{"compound": "Ta2Mo3", "space_group": "P4/mmm, #123", "system": "Nb replacing Mo (Nb_{Mo}) (site 2 of 4), 8.33% Nb doping", "method": "r2SCAN+SOC", "density of states within about 0.4 eV of the Fermi level [states/eV per atom]": 0.672}
{"compound": "stannite copper zinc germanium sulfide", "space_group": "I-42m, #121", "system": "Si replacing Zn (Si_{Zn}), 1 out of 4", "method": "r2SCAN+rVV10", "remark": "doubtful", "net spin moment of the cell [μB]": 0.380, "largest spin moment on one atom [μB]": 0.035}
{"compound": "Zn3Se2Te", "space_group": "P3m1, #156", "system": "neutral O interstitial defect (O_{i}), 48-atom cell, chemical potentials of the pure elements", "method": "SCAN+rVV10", "remark": "doubtful: it includes the strain energy of another functional's geometry", "defect formation energy [eV]": -0.64}
{"compound": "Y4Ir2Pd", "space_group": "R-3m, #166", "method": "vdW-DF-C09", "density of states within about 0.4 eV of the Fermi level [states/eV per atom]": 0.531}
{"compound": "YRhBi2", "space_group": "C2/m, #12", "method": "r²SCAN", "remark": "doubtful: the cells may differ in a second way, such as a distortion that only some of them made, so their differences needn't come from the stated change", "lattice constant a [Å]": 6.459, "lattice constant b [Å]": 6.446, "lattice constant c [Å]": 10.09}
{"compound": "Ag2CdGeSe3Te", "space_group": "Cm", "system": "(010) surface, 16.8 Å film", "method": "HISS", "calculated band gap [eV]": 1.80}
{"compound": "ordered Al0.625In0.125Ga0.25P0.25As0.75", "space_group": "Cm, #8", "method": "GGA-PBEsol", "energy of formation [eV per atom]": -0.39}
{"compound": "HfCoAl5", "space_group": "P4/mmm", "system": "neutral Hf-on-Al antisite (12-fold site), 28-atom cell, from the pure elements", "method": "rSCAN", "remark": "doubtful: it includes the strain energy of another functional's geometry", "defect formation energy [eV]": 0.92}
{"compound": "Sr3Ca4Zn", "space_group": "P4/mmm", "system": "neutral C interstitial, 32-atom cell", "method": "GGA-PBEsol", "density of states within about 0.4 eV of the Fermi level [states/eV per atom]": 1.098}
{"compound": "LaAuGe", "space_group": "P-6m2", "method": "N12", "calculated band gap [eV]": 0.00}
{"compound": "Pd4Sn", "space_group": "Fdd2, #43", "system": "neutral Pd on the Sn site (Pd_{Sn}), Pd-rich case, periodic cell with 30 atoms", "method": "HSE", "remark": "doubtful: it includes the strain energy of another functional's geometry", "defect formation energy [eV]": -0.20}
{"compound": "LaAgCdP2", "space_group": "P3m1, #156", "system": "neutral Cd on the P site (Cd_{P}) (next to 1 Ag, 3 Cd and 3 La), 30-atom cell, chemical potentials of the pure elements", "method": "HSE", "remark": "doubtful: it includes the strain energy of another functional's geometry", "defect formation energy [eV]": 3.26}
{"compound": "Cd6S5Se", "space_group": "P2/m", "system": "Br substituting for S (site 3 of 3), 1 in 10", "method": "GGA-PBEsol", "substitution energy [eV]": -0.44}
{"compound": "CsIn3", "space_group": "F222", "system": "Sn substituting for In (6-fold site), 1 in 18", "method": "GGA-PBEsol", "density of states within about 0.4 eV of the Fermi level [states/eV per atom]": 0.332}
{"compound": "AuCu5Sn6", "space_group": "R-3, #148", "system": "(11-20) slab, 7.2 Å thick layer", "method": "HSE", "remark": "doubtful", "density of states within about 0.2 eV of the Fermi level [states/eV per atom]": 0.533}
{"compound": "TaTi2O6", "space_group": "P42/mnm, #136", "system": "(0 0 1) slab, 17.9 Å thick layer", "method": "r²SCAN", "ionization potential [eV]": 3.83}
{"compound": "Bi5S7", "space_group": "C2/m", "method": "r²SCAN", "lattice constant a [Å]": 13.24, "lattice constant b [Å]": 4.146, "lattice constant c [Å]": 12.02}
{"compound": "SrRhBi", "space_group": "P21/m, #11", "method": "GGA-PBEsol", "volume [Å³ per atom]": 28.9}
{"compound": "Ti3Pt4Si4", "space_group": "C2/m, #12", "system": "neutral Pt on the Ti site (Pt_{Ti}) (13-fold site), 33-atom cell, chemical potentials of the pure elements", "method": "PET-OMAD-S (machine-learned potential)", "defect formation energy [eV]": 1.46}
{"compound": "Ca3Zn8In3", "space_group": "C2/m, #12", "method": "r²SCAN", "density of states within about 0.4 eV of the Fermi level [states/eV per atom]": 0.352}
{"compound": "NbMn4P2", "space_group": "P42/mnm, #136", "system": "(0 0 1) slab, 9.0 Å thick layer", "method": "r²SCAN", "surface energy [J/m²]": 2.85}
{"compound": "Sc3ZrO6", "space_group": "P21/m, #11", "method": "r²SCAN", "lattice constant a [Å]": 8.511, "lattice constant b [Å]": 3.114, "lattice constant c [Å]": 8.734, "density [g/cm³]": 4.832, "mean distance to the nearest neighbour [Å]": 2.105, "β of the conventional cell [°]": 107.0}
{"compound": "3R-lithium titanium disulfide", "space_group": "R-3m, #166", "system": "Br replacing S (Br_{S}), 12.5% Br doping", "method": "PBEsol+DMFT", "largest lasting moment of a d shell in the paramagnet [μB]": 0.547, "largest instantaneous moment of a d shell [μB]": 1.594}
{"compound": "MgPd3Au12", "space_group": "P4/mmm, #123", "system": "Cu replacing Pd (Cu_{Pd}) (site 2 of 2), 1 out of 6", "method": "r²SCAN", "lattice constant a [Å]": 4.072, "lattice constant c [Å]": 16.26, "mean distance from the doped site to its 12 nearest neighbours [Å]": 2.855, "change in volume per atom [%]": -0.463}